Formula; Case; Functional; Remark; Reaction energy of the ligand uptake step [eV]
fluorinated (-111) surface of monoclinic ZrO2 with 18.0 F atoms per nm²; "reaction Zr(NMe2)* + F* + Ga(NMe2)3(g) → Zr(NMe2)2* + GaF(NMe2)2(g) at a top Zr atom (originally bonded to 6 F; already out on the surface, 6.4 Å from its lattice site), in a rebuilt form of the surface, 1.33 nm² cell"; HSE06-D3(BJ)//r2SCAN+rVV10; "not checked against measurements; includes a rearrangement of the surface; the surface has many rebuilt forms, and lower ones may exist; the surface is metastable, as it has a lower form"; 0.19